Simulation summary

r2SCAN + T-matrix and Boltzmann transport gives Gd_In in c-In₂O₃ (indium site of C2 point symmetry, uncharged, [defect] = 1 × 10²⁶ m⁻³) (remark: this method missed its lab check) a mean phonon-defect scattering rate from the force-constant change alone (0.5 THz) of 0.0043 ns⁻¹, a mean phonon-defect scattering rate from the force-constant change alone (1 THz) of 0.067 ns⁻¹, a mean phonon-defect scattering rate from the force-constant change alone (1.5 THz) of 0.37 ns⁻¹, a mean phonon-defect scattering rate from the force-constant change alone (2 THz) of 1.6 ns⁻¹, a mean phonon-defect scattering rate from the force-constant change alone (3 THz) of 10 ns⁻¹ and a mean phonon-defect scattering rate from the force-constant change alone (4 THz) of 8.5 ns⁻¹.